DFT results

Calculations on CaTa4O11(11-22) covered by LuPd(100) with r²SCAN+rVV10 yield a shortest distance across of 2.06 Å and an interface dipole of -0.35 eV.
Calculations on Lu3Y on amorphous HfO2 with r²SCAN with HSE06 band edges (remark: a learned potential made the glass; doubtful) yield a hole barrier of 4.492 eV.